First-principles data

Within HSE06, the (O_C–O_C) defect complex in 3C-silicon carbide (F-43m, no. 216) (remark: shallow levels aren't counted) is found to have a most positive stable charge state of 4 e and a most negative stable charge state of 2 e.
The (O_As–Si_Ga) defect complex in cubic gallium arsenide was studied in HSE06 (remark: shallow levels aren't counted), where its most positive stable charge state equals 2 e.
The (Be_Ga–Ge_Ga) defect complex in β-gallium oxide was studied in HSE06 (remark: shallow levels aren't counted), where its most positive stable charge state equals 1 e and its most negative stable charge state equals 0 e.
An Al_Si center in sinoite (disilicon dinitride oxide) was studied in HSE06 (remark: shallow levels aren't counted), where its most positive stable charge state equals 1 e and its most negative stable charge state equals -1 e.